{"formula": "bare amorphous Al₂O₃ substrate", "case": "C atom (bonded to H and 2 C) of intact adsorbed acetylacetone (enol), adsorbed at a surface density of 0.90 × 10¹⁴ per cm²", "xc": "HSE06 ΔSCF on r2SCAN+rVV10 geometries", "remark": "not checked against measurements; one small patch, and a learned potential made the glass; at best metastable, as a reacted form is lower", "core-level C 1s binding-energy shift (relative to C bonded to H and 2 C in gaseous Hacac) [eV]": -0.36}
{"formula": "bare Cu(111)", "case": "C atom (bonded to 3 H and C; one of 4 alike) of intact adsorbed SiH2(NEt2)2, coverage 0.67 per nm²", "xc": "RPBE ΔSCF on r2SCAN+rVV10 geometries", "remark": "not checked against measurements; the hole is probably overscreened in this small cell; a charge-transfer final state, so the main line may lie higher", "core-level C 1s binding-energy shift (relative to C bonded to 3 H and C in gaseous SiH2(NEt2)2, after adding the adsorbate-free surface's work function) [eV]": -0.09}
{"formula": "pristine (001) facet of m-HfO₂", "case": "C atom (in C4H10Al; bonded to 3 H and C; one of 2 alike) of reacted AlEt3 (split into C4H10Al (on Hf and O) and C2H5 (on Hf)), adsorbed at a surface density of 0.95 × 10¹⁴ per cm²", "xc": "PBEsol ΔSCF on r2SCAN+rVV10 geometries", "remark": "not checked against measurements; the surface is metastable, as it has a lower form; other products may be lower", "core-level C 1s binding-energy shift (relative to C bonded to 3 H and C in gaseous AlEt3) [eV]": -0.61}
{"formula": "bare Pnma-NiSi(010) (shortest cell edge along b)", "case": "C atom (bonded to H, 2 C and Hf; one of 5 alike) of intact adsorbed HfCp(NMe2)3, adsorbed at a surface density of 0.44 × 10¹⁴ per cm²", "xc": "r2SCAN ΔSCF on r2SCAN+rVV10 geometries", "remark": "not checked against measurements; the thin slab distorts; the surface is metastable, as it has a lower form; a charge-transfer final state, so the main line may lie higher", "core-level C 1s binding-energy shift (relative to C bonded to H, 2 C and Hf in gaseous HfCp(NMe2)3, after adding the adsorbate-free surface's work function) [eV]": 0.09, "final-state (screening) part of the C 1s shift (relative to C bonded to H, 2 C and Hf in gaseous HfCp(NMe2)3, after adding the adsorbate-free surface's work function) [eV]": -1.56}